{"formula": "Sr6GeN2", "sg": "C2/m", "xc": "r2SCAN+SOC", "calculated VBM–CBM gap [eV]": 0.0}
{"formula": "In2TeSe", "sg": "P-3m1", "case": "2D sheet, 2L", "xc": "HSE12s", "calculated minimum direct energy gap [eV]": 1.663}
{"formula": "MgRh3In2", "sg": "P-3m1", "case": "Zn substituting for In, 1 of 12 replaced", "xc": "HISS", "density of states within about 0.4 eV of the Fermi energy [states/eV per atom]": 0.241}
{"formula": "Ta14WMo", "sg": "P4/mmm", "case": "neutral Ta vacancy (site 1 of 5), 32 atoms/cell", "xc": "vdW-DF", "density of states within about 0.4 eV of the Fermi energy [states/eV per atom]": 1.155}
{"formula": "Ga2Al3P3Sb2(100) surface", "sg": "Imm2", "case": "d_slab = 8.1 Å", "xc": "HSEsol", "calculated minimum direct energy gap [eV]": 1.699}
{"formula": "Fe2Nb2O7(010) surface", "sg": "C2/m", "case": "d_slab = 4.0 Å", "xc": "HSEsol", "magnetization M [μ_B/atom]": 0.7}
{"formula": "Ag2In2STe3", "sg": "C2", "xc": "DFT-LDA", "remark": "doubtful: it includes the strain energy of another functional's geometry", "E_f [eV/atom]": -0.2}
{"formula": "V3Mo(001) surface", "sg": "Cmcm", "case": "d_slab = 4.3 Å", "xc": "PET-OMat-S (machine-learned potential)", "surface energy σ [J/m^2]": 2.4}
{"formula": "PtGeSb(001) surface", "sg": "P21/c", "case": "d_slab = 8.8 Å", "xc": "DFT (PBEsol)", "average nearest-neighbor distance [angstrom]": 2.493, "slab thickness d between the centres of the outermost atoms [angstrom]": 7.032, "shortest interatomic distance [angstrom]": 2.411}
{"formula": "CaAuAl2(001) surface", "sg": "Cmcm", "case": "d_slab = 3.5 Å", "xc": "HSEsol", "remark": "doubtful: it includes the strain energy of another functional's geometry", "surface energy σ [J/m^2]": 1.4}
{"formula": "NiAl12", "sg": "Im-3", "xc": "EAM (force field)", "V/N [Å3/atom]": 18}
{"formula": "Hf3TiCr2Si4", "sg": "Amm2", "xc": "DFT (PBEsol)", "volumetric mass density [g cm⁻³]": 8.729, "average nearest-neighbor distance [angstrom]": 2.473, "lattice constant a [angstrom]": 3.740, "lattice constant b [angstrom]": 9.104, "c lattice constant [angstrom]": 8.935, "mean Hf–neighbor distance (15 nearest neighbors) [angstrom]": 2.974}
{"formula": "LaYAuZn", "sg": "P4mm", "xc": "PET-MAD-S 1.6 (machine-learned potential)", "isotropic shear modulus μ (Hill approximation) [GPa]": 22.60, "E_VRH [GPa]": 60.64, "c11 [GPa]": 86.48, "c12 [GPa]": 53.00, "c13 [GPa]": 51.51, "c33 [GPa]": 90.35}
{"formula": "Fe2Ni7", "sg": "P-62m", "case": "neutral Ni vacancy (11-fold site), 27-site supercell, μ_Ni at the Ni-rich limit", "xc": "DFT (r2SCAN)", "defect formation enthalpy ΔH_f [eV]": 1.5}
{"formula": "TaPtCuZn", "sg": "F-43m", "case": "(110) surface, 13.0 Å film", "xc": "PET-MAD-S 1.6 (machine-learned potential)", "surface energy σ [J/m^2]": 1.9}
{"formula": "CdZn4SeTe4(100) surface", "sg": "Imm2", "case": "d_slab = 4.3 Å", "xc": "hybrid DFT (HSE06)", "electron affinity [eV]": 2.9}
{"formula": "Y2Au3Al4Sn", "sg": "C222", "case": "Hg substituting for Al (site 1 of 3), 1 of 12 replaced", "xc": "DFT (r2SCAN)", "lattice constant a [angstrom]": 6.079, "lattice constant b [angstrom]": 6.069, "c lattice constant [angstrom]": 11.06, "average distance from the impurity site to the 4 nearest atoms [angstrom]": 2.760, "change in cell volume per atom [%]": 1.422}
{"formula": "Sc4CSn2", "sg": "I4/mmm", "case": "Si substituting for C, 1 of 5 replaced", "xc": "AM05", "remark": "doubtful: it includes the strain energy of another functional's geometry", "energy of substitution [eV]": 2.2}
{"formula": "Mg2FeGa3", "sg": "P63/mmc", "case": "(10-10) surface, 4.5 Å film", "xc": "DFT (PBEsol)", "average nearest-neighbor distance [angstrom]": 2.638, "slab thickness d between the centres of the outermost atoms [angstrom]": 3.219, "shortest interatomic distance [angstrom]": 2.517}
{"formula": "NbMoS2Se2", "case": "As substituting for S (next to 1 Mo and 2 Nb) in a sheet, 1 in 12", "xc": "DFT (r2SCAN)", "density of states within about 0.4 eV of the Fermi energy [states/eV per atom]": 0.488}
{"formula": "PtSeTe(010) surface", "sg": "P21/m", "case": "d_slab = 5.9 Å", "xc": "AM05", "remark": "doubtful", "density of states within about 0.2 eV of the Fermi energy [states/eV per atom]": 0.474}
{"formula": "Zr3TiNi8", "sg": "Immm", "xc": "PET-OMat-S (machine-learned potential)", "incompressibility [GPa]": 149}
{"formula": "SnAs (tin monoarsenide)", "sg": "R3m", "case": "2D sheet, 2L", "xc": "r2SCAN+D3(BJ)", "average nearest-neighbor distance [angstrom]": 2.631, "thickness between the outermost atoms [angstrom]": 13.46, "average spacing between adjacent layers [angstrom]": 8.186}
{"formula": "Sn4Zn4Te5Se3", "sg": "Cmm2", "xc": "LDA+SOC", "calculated VBM–CBM gap [eV]": 0.0}
{"formula": "Cs3AgAuI", "sg": "C2/c", "xc": "DFT (PBEsol)", "remark": "doubtful", "hole effective mass m_h* harmonically averaged over directions [m₀]": 1.026}
{"formula": "SrCuZnGe2", "sg": "P4/nmm", "case": "(100) surface, 4.3 Å film", "xc": "DFT-LDA", "remark": "doubtful", "vacuum work function [eV]": 3.6}
{"formula": "AgAl", "sg": "P3m1", "xc": "HSEsol", "density of states within about 0.4 eV of the Fermi energy [states/eV per atom]": 0.254}
{"formula": "Nb4Co3IrPb4", "sg": "P-43m", "xc": "DFT (PBEsol)", "CBM effective mass [m₀]": 1.13}
{"formula": "Tl6SBr4", "sg": "P4/mnc", "case": "Cd substituting for Tl (site 1 of 2), 1 of 24 replaced", "xc": "DFT (r2SCAN)", "calculated largest energy gap near the Fermi level [eV]": 0.812, "calculated HOMO-LUMO energy gap ΔE_HL [eV]": 0.495}
{"formula": "NaLiN6", "sg": "P2/m", "xc": "HSE06+BSE", "ground-state direct-exciton binding energy [eV]": 2.987}
{"formula": "Co4NiPtAl6", "sg": "C2/m", "xc": "DFT-LDA", "remark": "doubtful: it includes the strain energy of another functional's geometry", "E_f [eV/atom]": -0.7}
{"formula": "BaPtAuBi2", "sg": "P21/m", "case": "(100) surface, 10.0 Å film", "xc": "r2SCAN+SOC", "density of states within about 0.2 eV of the Fermi energy [states/eV per atom]": 0.432}